monoclinic nickel gold telluride NiAuTe4 (P2/m, No. 10), neutral interstitial H atom (H_{i}), 24 atoms/cell
functional: r²SCAN
largest atomic shift in the host crystal: 0.542 Å

tetragonal ordered Ga0.4Al0.6P (I-4m2, No. 119), neutral interstitial O atom (O_{i}), 50 atoms/cell
functional: HSE
largest atomic shift in the host crystal: 0.444 Å

orthorhombic VCr3 intermetallic (Cmcm, No. 63), neutral interstitial C atom (C_{i}), 32 atoms/cell
functional: r²SCAN
largest atomic shift in the host crystal: 0.328 Å

triclinic MgZn7S4Se4 (P1, No. 1), neutral Se self-interstitial (Se_{i}), 32 atoms/cell
functional: r²SCAN
largest atomic shift in the host crystal: 1.207 Å

orthorhombic potassium zinc oxide K2ZnO2 (Ibam, No. 72), neutral interstitial Kr atom (Kr_{i}), 30 atoms/cell
functional: r²SCAN
largest atomic shift in the host crystal: 2.126 Å

monoclinic NaMgSO4F (C2/c, No. 15), neutral antisite Mg on the Na sublattice (Mg_{Na}), 32 atoms/cell
functional: r²SCAN
largest atomic shift in the host crystal: 0.209 Å

Ca2NH (Fd-3m), neutral H interstitial, 32-atom cell
functional: r²SCAN
largest atomic shift in the host crystal: 0.409 Å

KGa (Pnma), neutral H interstitial, 32-atom cell
functional: r²SCAN
largest atomic shift in the host crystal: 0.163 Å

rhombohedral Cr4SbSe8 (R-3m, No. 166), neutral interstitial H atom (H_{i}), 26 atoms/cell
functional: r²SCAN
largest atomic shift in the host crystal: 0.124 Å

tetragonal Mg9In2Sn intermetallic (P4/mmm, No. 123), neutral In self-interstitial (In_{i}), 24 atoms/cell
functional: r²SCAN
largest atomic shift in the host crystal: 1.007 Å

monoclinic cesium barium tin telluride Cs2BaSn2Te4 (C2/m, No. 12), neutral interstitial H atom (H_{i}), 27 atoms/cell
functional: r²SCAN
largest atomic shift in the host crystal: 0.825 Å

PtPd9Bi2 (P4/mmm), neutral Bi interstitial, 24-atom cell
functional: r²SCAN
remark: doubtful: the result may have an error that comes from the set-up or the analysis
largest atomic shift in the host crystal: 2.510 Å

Ni2AgTe3 (P-3m1), neutral Ni interstitial, 36-atom cell
functional: r²SCAN
largest atomic shift in the host crystal: 0.081 Å

monoclinic Y6CSe5 (C2/m, No. 12), neutral C self-interstitial (C_{i}), 36 atoms/cell
functional: r²SCAN
largest atomic shift in the host crystal: 0.670 Å

tetragonal barium lanthanum antimonide BaLaSb (I4/mmm, No. 139), neutral La self-interstitial (La_{i}), 30 atoms/cell
functional: r²SCAN
largest atomic shift in the host crystal: 0.326 Å

orthorhombic scandium palladium arsenide Sc5Pd2As (Fmmm, No. 69), neutral Sc self-interstitial (Sc_{i}), 32 atoms/cell
functional: r²SCAN
largest atomic shift in the host crystal: 1.345 Å